First-principles data

| compound | symmetry | case | functional | remark | result |
|---|---|---|---|---|---|
| diniobium trioxide | C2/c | - | SCAN+rVV10 | - | near-Fermi-level density of states (DOS, window half-width ≈ 0.2 eV) 0.231 states/eV per atom |
| VWSb4 | Cm | - | HSE06 | - | near-Fermi-level density of states (DOS, window half-width ≈ 0.2 eV) 0.264 states/eV per atom |
| SiTaZr | I4/mmm | +1.5% [001]/[100] shear strain | r2SCAN | - | near-Fermi-level density of states (DOS, window half-width ≈ 0.2 eV) 0.472 states/eV per atom; strain energy 1.171 meV/atom; σ_shear 1.377 GPa |
| HfPt2TiW2 | Imm2 | - | HSE06 | - | near-Fermi-level density of states (DOS, window half-width ≈ 0.2 eV) 0.595 states/eV per atom; polycrystalline shear modulus in the Voigt-Reuss-Hill approximation 83.34 GPa; aggregate Young's modulus Y (VRH) 222.7 GPa; Voigt-Reuss-Hill Poisson ratio ν_VRH 0.336; polycrystalline P-wave velocity 4.602 km/s; transverse sound velocity v_t of the polycrystalline aggregate 2.287 km/s |
| Co2PtTi | P4/mmm | - | r2SCAN | doubtful | near-Fermi-level density of states (DOS, window half-width ≈ 0.2 eV) 0.528 states/eV per atom; average Fermi velocity 3.107 10⁵ m/s; spin polarization P close to the Fermi level -89.04 %; highest spin moment of any atom 1.409 Bohr magnetons |
| Pd3PtW2 | Pmm2 | at the lattice parameters of Nb2PtPd3 | HSE06 | - | near-Fermi-level density of states (DOS, window half-width ≈ 0.2 eV) 0.422 states/eV per atom |
| Mo3Ir | Pm-3n | - | LDA | - | near-Fermi-level density of states (DOS, window half-width ≈ 0.2 eV) 1.142 states/eV per atom |
| Au2InPdSb | P3m1 | at the lattice parameters of PdNi2InSb | PBEsol | - | near-Fermi-level density of states (DOS, window half-width ≈ 0.2 eV) 0.256 states/eV per atom |